PBE run on WGeSi in #107, (1 1 0) surface, 9.3 Å thin film finished: workfunction = 4.4 eV
PBEsol run on GaPt2Sb in #31, (1 0 0) surface, 5.7 Å thin film finished: surface energy = 1.2 J m-2
PBE+D3(BJ) run on NbW3Se8 in Pmm2 finished: lattice parameter a = 3.317 Å, b-axis length = 12.65 Å, unit cell dimension c = 5.746 Å
PBE run on AlGaIn2Sb4 in #8 finished: average volume per atom = 33 Å³ per atom
SevenNet-0 (machine-learned potential) run on Bi3ScO4Se2 in #38 finished: average volume per atom = 18 Å³ per atom
revPBE run on Mo3WO12 in #6 finished: calculated largest spacing between adjacent energy levels near the Fermi level = 1.397 eV, calculated energy gap between occupied and unoccupied states = 1.397 eV
RPBE run on GaBAs2 in #160, (11-20) surface, 5.5 Å thin film (remark: doubtful: it includes the strain energy of another functional's geometry) finished: surface energy = 0.4 J m-2
PBE run on FeSi-type manganese monosilicide, (0 0 1) surface, 4.5 Å thin film finished: DOS near EF (about ±0.2 eV) = 0.643 states/eV per atom, spin polarisation of the electronic states near the Fermi level = -20.78 %, largest atomic spin magnetic moment = 2.853 μ_B
r2SCAN run on Ta4ZrC5 in #12, (1 0 0) surface, 4.6 Å thin film finished: DOS near EF (about ±0.2 eV) = 0.504 states/eV per atom
rSCAN run on HgZnCd4Te6 in #6 (remark: doubtful: it includes the strain energy of another functional's geometry) finished: formation energy referenced to the Pm phases of Cd2HgTe3 and Cd2ZnTe3 = 2.507 meV/atom
PBEsol run on CdSn2SeTe2 in #156, Cl at the Se position, sublattice concentration 1/4 finished: DOS near EF (about ±0.4 eV) = 0.223 states/eV per atom
optB86b-vdW run on orthorhombic tin monosulfide in #62, (0 1 0) surface, 6.0 Å thin film finished: VBM depth below vacuum = 5.3 eV; vs experiment: SnS (Pnma): ionisation energy 4.71 eV (single crystal, 300 K, XPS)
r2SCAN run on Al5P2As3 in #119 finished: lattice parameter a = 3.956 Å, unit cell dimension c = 27.96 Å
r2SCAN run on orthorhombic nickel germanide, (1 0 0) surface, 8.0 Å thin film finished: DOS near EF (about ±0.2 eV) = 0.549 states/eV per atom
PBEsol run on IrSbTe in #29, (1 0 0) surface, 6.4 Å thin film finished: nearest-neighbor distance averaged over all atoms = 2.579 Å, distance between the top and bottom atomic planes of the slab = 4.729 Å, smallest interatomic separation = 2.566 Å
PBE+D3(BJ) run on BiSbTe3 in #160, free-standing 2D crystal, 3-layer (remark: doubtful) finished: conduction band minimum below the vacuum level = 4.3 eV
HSE06@PBE run on GeSiO4 in #31, (1 0 0) surface, 7.0 Å thin film finished: VBM depth below vacuum = 8.4 eV
PBEsol run on rock-salt SrO in Fm-3m, (001) surface, 10.4 Å film finished: VBM depth below vacuum = 3.6 eV
LDA run on columbite titanium dioxide, (0 1 0) surface, 5.4 Å thin film finished: VBM depth below vacuum = 7.7 eV; vs experiment: TiO2 (phase not stated): ionisation energy 7.3 eV
r2SCAN run on AlSc3N4 in #139, Si at the Al position, sublattice concentration 1/4 finished: lattice parameter a = 4.485 Å, unit cell dimension c = 8.646 Å, average bond length at the dopant site (6 nearest neighbors) = 2.150 Å, relative change in mean atomic volume = 0.910 %
MACE-MPA-0 (machine-learned potential) run on Ni2Pd2SiGe3 in #6, Al at the Si position, sublattice concentration 1/4 finished: substitution energy = -0.4 eV
PBE+D3(BJ) run on Sb2Ga2Se4TeS in #6 finished: average bond length from Te to its 3 closest atoms = 2.864 Å, average bond length from S to its 3 closest atoms = 2.500 Å
PBEsol run on In3AsSb2 in #164, (10-10) surface, 7.1 Å thin film (remark: doubtful) finished: DOS near EF (about ±0.2 eV) = 0.376 states/eV per atom
RPBE run on Ru3Re in #194, (0001) surface, 4.3 Å thin film (remark: doubtful: it includes the strain energy of another functional's geometry) finished: surface energy = 2.5 J m-2
PET-OMat-S (machine-learned potential) run on Al2Ga2SbAs3 in #160, (11-20) surface, 6.2 Å thin film finished: surface energy = 0.6 J m-2
PBE run on Ga2InP2As in #44, (1 0 0) surface, 8.1 Å thin film finished: conduction band minimum below the vacuum level = 3.9 eV
PBEsol run on TiNbRu2 in P4/mmm finished: E_f = -0.5 eV atom⁻¹
PBEsol run on hexagonal Laves phase Os2Sc, Hf at the Sc position, sublattice concentration 1/12 finished: substitution energy = -0.1 eV
HSE06 run on Al7AsSb6 in R3m, neutral Al vacancy (site 3 of 7), 42-atom cell (remark: doubtful) finished: net spin magnetisation per cell = 0.000 μ_B, largest atomic spin magnetic moment = 0.007 μ_B
PBE+D4 run on ZnCdMg2O4 in #123 finished: calculated largest spacing between adjacent energy levels near the Fermi level = 0.218 eV, calculated energy gap between occupied and unoccupied states = 0.218 eV
HSE06 run on TiSiC2 in P3m1, (11-20) surface, 9.7 Å film finished: VBM depth below vacuum = 4.6 eV
r2SCAN+D3(BJ) run on Sn2SSe3 in P21/m (remark: doubtful) finished: effective mass of electrons = 0.35 m_e